{"compound": "wurtzite ZnO (0001) slab model (space group P63mc, 7 cation layers, no substrate)", "system": "2×2 slab, 2 OH⁻ on the positive face and 2 H⁺ on the negative face, 1 Mg on the Zn sublattice of the middle layers per 36 Å² cell", "method": "r²SCAN+rVV10", "remark": "not checked against measurements", "ECN_av(Mg)": 4.0, "average bond length d_avg at the Mg site [Å]": 1.956, "average Bader charge of Mg [e]": 1.66, "average change in bond vectors far from the dopants [Å]": 0.00}